r²SCAN run on amorphous GaZnO_x (Ga/Zn = 5/1), H atom (neighbours Ga at 1.69 Å (which has 3 O), Ga at 1.78 Å (4 O), Ga at 2.10 Å (3 O); nearest O at 2.46 and 2.48 Å) at an O vacancy holding one H (charge 0; as H on metal; the missing O was bonded to 3 Ga; nearest metals Ga at 1.6 Å, Ga at 1.7 Å, Ga at 2.3 Å, Ga at 3.3 Å and Ga at 3.4 Å) (remark: not checked against measurements; a learned potential made the glass; this form is never the stable one in HSE06) finished: isotropic ¹H hyperfine coupling = 281 MHz, principal ¹H hyperfine value (smallest in size) = 272 MHz, principal ¹H hyperfine value (middle in size) = 273 MHz, principal ¹H hyperfine value (largest in size) = 299 MHz
RPBE//r²SCAN+rVV10 run on (101)-oriented α-cristobalite SiO2 with 4.9 single surface silanol groups per square nanometer, etch step (*O)3SiBr + HF(g) + H2O(g) → (*O)2SiBrF + *OH + H2O(g) (HF breaking the Si-O back bond, with H2O as the proton's relay), 1.63 nm² cell (remark: r2SCAN+rVV10 missed its lab check on barriers) finished: transition-state energy (relative to the separated reactants) = 1.03 eV
r²SCAN+rVV10 run on GaN (wurtzite), Mg content 4.17% and Ta content 2.08% of cation sites, stress-free, one quasi-random Ga45Mg2TaN48 cell, uniform polarization reversal through the layered hexagonal structure (remark: this method missed its lab check; real films switch at far lower fields) finished: intrinsic coercive field from the path's steepest slope (forward) = 37.3 MV/cm, intrinsic coercive field from the path's steepest slope (backward) = 37.5 MV/cm
transition-state theory with Eckart tunneling on r²SCAN-D4//ωB97X-D3(BJ) run on gas-phase protolysis Pt(CH3)2(cod) + HN(CH3)2 → Pt(N(CH3)2)(CH3)(cod) + CH4, cod: 1,5-cyclooctadiene (remark: the same calculation in ωB97M-V missed its lab check on rates) finished: log10 of the rate constant in cm³ molecule⁻¹ s⁻¹ (100 °C, high-pressure limit) = -34.6, log10 of the rate constant in cm³ molecule⁻¹ s⁻¹ (200 °C, high-pressure limit) = -30.9, log10 of the rate constant in cm³ molecule⁻¹ s⁻¹ (300 °C, high-pressure limit) = -28.3, log10 of the rate constant in cm³ molecule⁻¹ s⁻¹ (400 °C, high-pressure limit) = -26.4
rev-vdW-DF2 run on reaction Al(CH3O)I* → AlI* + CH3O* on Al-terminated D0₂₃-ZrAl3(110) (remark: this method missed its lab check) finished: activation barrier from the adsorbed reactant = 0.69 eV
ωB97M(2) with measured sublimation enthalpies and rev-vdW-DF2's formation energy of the solid run on reaction Co(iPr-amd)2(g) + SiH3CH3(g) → CoSi(s) + 4 CH3CCH(g) + 2 CH3CN(g) + 1/2 C2H4(g) + 8 H2(g) + N2(g), iPr-amd: N,N'-diisopropylacetamidinate (remark: the same calculation in ωB97M-V missed its lab check) finished: reaction enthalpy at 298 K = 10.52 eV
harmonic transition-state theory on r²SCAN+rVV10//rev-vdW-DF2 run on the reaction HCOOH* → HCO* + OH* on Ru(0001) precovered with 2.9 tmm per nm², 1.02 nm² cell, tmm: trimethylenemethane (remark: the same calculation in rev-vdW-DF2 missed its lab check on clean surfaces' barriers; an adsorbed state may be short-lived) finished: log10 of the backward rate constant in s⁻¹ (300 °C, per site at unit coverages) = 8.2
RPBE//rev-vdW-DF2 run on Al(CH3)2Cl adsorbed on Al-terminated Al3Ti(110) precovered with 8.6 Br per nm², 1.4 nm² cell (remark: the same calculation in rev-vdW-DF2 missed its lab check on clean surfaces; the surface itself rearranges; the layer rearranges into a lower form than its reference; may include a further rebuilding of the surface) finished: adsorption energy (negative if bound) = 0.36 eV
HSE06 on r²SCAN geometries run on amorphous InGaO_x (In/Ga = 3/1), O atom (bonded to 4 In at 2.08 to 2.48 Å), defect-free, quenched sample 5 (remark: such values missed their lab check; a learned potential made the glass) finished: quadrupole coupling C_Q of ¹⁷O = 3.34 MHz
ωB97M-V/SMD//B3LYP-D4 run on the aqueous cleavage of the Ge-Ge bond of Ge(OH)2F-GeH3 (a cluster model of germanium) by F⁻, 3 further explicit waters, etchant at 1 mol/L, associative path (remark: this method missed its lab check; B3LYP-D4 and ωB97M-V disagree, so the saddle may be misplaced; a lower path may exist; ωB97M-V's barriers for Ge and SiGe are far above those from measured etch rates) finished: Gibbs energy barrier at 25 °C (largest rise from the reactants or any minimum reached first) = 140.2 kJ/mol, log10 of the Eyring rate per bond in s⁻¹ (25 °C, 1 mol/L of etchant) = -11.8, log10 of the second-order Eyring rate constant per bond in L mol⁻¹ s⁻¹ (25 °C, dilute limit) = -11.8
r²SCAN+rVV10 run on clean (110) surface of GaAs, reaction SiH3(NiPr2) → SiH3* + NiPr2* (dissociative adsorption), 1.35 nm² cell finished: length of the new Si-As bond in the product = 2.34 Å, length of the new N-Ga bond in the product = 1.86 Å
ωB97M-V//r²SCAN+rVV10 run on bare (111) facet of bixbyite-structured Y2O3, reaction Y* + 3 HCl(g) + en(g) → Y vacancy holding 3 H + YCl3(en)(g) (en = ethylenediamine) at a top Y atom (originally bonded to 5 O), 1.94 nm² cell (remark: not checked against measurements) finished: overall reaction energy per atom removed = -2.53 eV
transition-state theory with Eckart tunneling on ωB97M-V//ωB97X-D3(BJ) run on the gas-phase protolysis Rh(CH2CHCHCH2)Cp + CH3C(O)OH → Rh(CH2CHCHCH2)(CH3C(O)O) + CpH (remark: this method missed its lab check on rates) finished: log10 of the rate constant in cm³ molecule⁻¹ s⁻¹ (100 °C, high-pressure limit) = -31.5, log10 of the rate constant in cm³ molecule⁻¹ s⁻¹ (200 °C, high-pressure limit) = -28.1, log10 of the rate constant in cm³ molecule⁻¹ s⁻¹ (300 °C, high-pressure limit) = -25.9, log10 of the rate constant in cm³ molecule⁻¹ s⁻¹ (400 °C, high-pressure limit) = -24.3
PBEsol on HSE06 geometries run on ZrHfO4 (Pc), F_O-N_O pair, polar orthorhombic phase, Hf and Zr in alternate (001) planes, charge -1, spin 1/2, on the O site with 1 Hf and 2 Zr at a mean 2.11 Å and the O site with 2 Hf and 2 Zr at a mean 2.19 Å, about C1 symmetry, nucleus: Zr with 6 O at 2.11 to 2.41 Å and 1 F at 2.17 Å, with the most spin (remark: not checked against measurements) finished: quadrupole coupling eQVzz/h of ⁹¹Zr = 21.7 MHz
r²SCAN+SOC run on Rh4La3Ge4 (Immm), r2SCAN structure, axes a < b < c finished: mean Fermi velocity = 3.72 ×10⁵ m/s
LAK on r²SCAN geometries run on amorphous In-Zn oxide (In:Zn = 2:1), Zn atom (bonded to 4 O; 3.75 Å from the defect) at two interstitial H from a split H2 (charge 0; as one H on metal and a hydroxyl; the metals nearest to either H are Zn at 1.7 Å, In at 2.1 Å, In at 2.6 Å, In at 2.8 Å and In at 2.9 Å) (remark: such values missed their lab check; a learned potential made the glass) finished: quadrupole coupling C_Q of ⁶⁷Zn = 21.1 MHz
r²SCAN run on Pb2ZrTiO6 (R3m), Sr on Zr's site (remark: this charge state isn't settled) finished: distance from the Sr atom to its nearest neighbour, O (charge +2) = 2.27 Å, displacement of the Sr atom from the lattice site (charge +2) = 0.33 Å, distance from the Sr atom to its nearest neighbour, O (charge -2) = 2.29 Å, displacement of the Sr atom from the lattice site (charge -2) = 0.06 Å
B3LYP-D4/C-PCM run on first saddle point for Zr-N bond cleavage in ZrF3-NHZr(OH)3, a cluster model of an oxidised zirconium nitride surface, by HCl in water, 3 further explicit waters, etchant at 1 mol/L, its parts already together, a path on which the metal first binds the new group; at this point: Zr-Cl forms finished: magnitude of the imaginary frequency = 42 cm-1, angle between the forming bond and the bond to the leaving group = 97 degrees
rev-vdW-DF2 run on bare Al(111), ordered monolayer of the carboxylic acid C12H22O2 (R-COOH → RCOO* + ½ H2, R = undec-10-enyl), 3.63 molecules per nm², 1 per cell (remark: not checked against measurements; a thicker slab binds a little more weakly) finished: reaction energy per molecule (from the uncoated surface and the gas, negative if favourable) = -2.60 eV, reaction energy per area (from the uncoated surface and the gas, negative if favourable) = -9.4 eV/nm²
r²SCAN run on amorphous Ga-Zn oxide (Ga:Zn = 1:1), Ga atom (with a share of the trapped electrons; neighbours O at 1.94, 1.94 and 1.96 Å; nearest metal Zn at 2.41 Å; 3.87 Å from the defect) at interstitial H (charge -1; as a hydroxyl; nearest metals Zn at 2.4 Å, Ga at 2.5 Å, Ga at 2.6 Å, Zn at 2.6 Å and Ga at 2.9 Å) (remark: such values missed their lab check; a learned potential made the glass; metals trap two of the electrons) finished: quadrupole coupling C_Q of ⁷¹Ga = -25.2 MHz, field-gradient asymmetry η = 0.72
r²SCAN+rVV10//rev-vdW-DF2 run on the reaction SiH3I* → SiH2I* + H* on Ni/Si-terminated NiSi(010) (axes b < a < c) (remark: not checked against measurements) finished: reaction energy (each species adsorbed separately) = -0.58 eV
PBE0-D3(BJ)//ωB97X-D3(BJ) run on gas-phase dissociative electron capture by ScCl3(py) giving ScCl2(py)⁻ and atomic Cl, py: pyridine (remark: not checked against measurements; a ground state's spin is unsure) finished: thermochemical threshold energy at 0 K = 3.84 eV
r²SCAN ΔSCF on r²SCAN+rVV10 geometries run on AlN(0001), with three F for every four top Al atoms, surface Al atom (bonded to F and 3 N; 1.7 Å below the adsorbate-free surface's top heavy atom; one of 3 alike) beside intact adsorbed SiMe3Cl, coverage 1.00 per nm² (remark: its lab check passed, but had no case like this; the slab has an unscreened polarization field; at best metastable, as a reacted form is lower; a bond of the surface opens) finished: final-state (screening) part of the Al 2p3/2 shift (relative to the substrate's own line) = 0.38 eV
r²SCAN+rVV10 run on fluorinated hexagonal wurtzite (P6_3mc) ZnO(10-10) with 11.9 F/nm², ligand transfer F* + BCl3 → Cl* + BFCl2, which hands Cl to a top Zn atom (originally bonded to 4 F and 1 O; already with 1 Cl in place of as many F), 1.34 nm² cell (remark: this method missed its lab check on barriers; a barrierless path may exist; the saddle covers only part of the step; the surface is metastable, as it has a lower form) finished: activation barrier (from the start of the path) = 0.08 eV, transition-state energy (relative to the separated reactants) = -0.47 eV, reverse barrier (from the adsorbed products) = 1.03 eV
HISS run on Cl-doped amorphous In-Zn-O (one Cl_O, In:Zn = 1:2) (remark: a learned potential made the glass; not checked against measurements; the sites that gave a value needn't be typical) finished: standard deviation over sites of the reaction energy of filling the O vacancy (from ½Cl2, charge +2 when empty and +1 when filled, Fermi level at the conduction band minimum) = 0.92 eV
DD-r²SCAN run on monoclinic ZrO2, point defect Ag_Zr, net spin 0 μB at charge +1 and 1 μB at charge 0 (remark: the same atoms are lower as another defect; the spin is unsure; one charge is never the lowest (negative U); such values missed their lab check) finished: relaxation energy (charge 0, from the geometry of charge +1) = 1.47 eV
r²SCAN run on rearranged form of bare β-Ga2O3(010), then modified (O replaced by 2 Cl: 0.7 per nm²), recoil ejection of Cl from the surface, kick along the outward normal to the Cl atom, which has 2 Cl-Ga bonds to the surface and is outermost, 1.37 nm² cell at 0 K (remark: on a coarse k-mesh that may miss the band edges) finished: theoretical band gap of the slab (before the kick) = 2.01 eV
HSE06 on r²SCAN+rVV10 geometries run on wurtzite AlN with Mg on 25% of the cation sites and Hf on 25% of the cation sites, with the dopants confined to every second basal plane, stress-free, Al24Mg12Hf12N48 cell, uniform polarization reversal through the layered hexagonal structure (remark: not checked against measurements) finished: switching barrier = 44.2 meV per formula unit
RPBE//r²SCAN+rVV10 run on 4H-SiC(0001), with one OH on each top Si atom, reaction O-H* + AlMe3 → O-AlMe2* + CH4 (first ligand exchange), 0.98 nm² cell (remark: not checked against measurements; on the hexagonally stacked one of this polytype's two terraces) finished: adsorption energy before reaction (negative if bound) = 0.36 eV, reaction energy (from the separated reactants to the separated products) = -1.51 eV, reaction energy (from the separated reactants to the adsorbed products, before desorption) = -1.39 eV, desorption energy of the gaseous product = -0.12 eV
r²SCAN run on BN (F-43m), diffusion of the Fe_B-V_B complex, path: the lowest for long-range travel, charge -3 (remark: not checked against measurements) finished: migration barrier at a hydrostatic volume change of -1.5% = 4.623 eV, migration barrier at a hydrostatic volume change of +1.5% = 4.485 eV, migration barrier at -2% biaxial strain in the (001) plane in the most favourable orientation = 4.295 eV, migration barrier at +2% biaxial strain in the (001) plane in the most favourable orientation = 4.138 eV, migration barrier at -1% strain under uniaxial stress along [110] in the most favourable orientation = 4.570 eV, migration barrier at +1% strain under uniaxial stress along [110] in the most favourable orientation = 4.428 eV
HSE run on zircon-type HfSiO4, Al_Si-H_i pair, charge +1, spin 1/2, about C1 symmetry, nucleus: Al with 4 O at 1.68 to 1.81 Å, part of the defect, 1.81 Å from the atom with the most spin finished: quadrupole coupling eQVzz/h of ²⁷Al = -19.5 MHz, field-gradient asymmetry η = 0.59, net spin on the atom (in its Voronoi cell) = -0.004 electrons, net s spin on the atom (in its PAW sphere) = -0.002 electrons, net p spin on the atom (in its PAW sphere) = -0.005 electrons, net d spin on the atom (in its PAW sphere) = 0.001 electrons
DD-r²SCAN run on diamond cubic Si (Fd-3m), Au on Si's site next to interstitial H, in its lowest form at each charge (remark: the spin is unsure) finished: transition level above valence band (+1/0) = 0.21 eV, pressure coefficient of the transition level's height above the valence band (+1/0) = -1 meV/GPa, pressure coefficient of the transition level's depth below the conduction band (+1/0) = -16 meV/GPa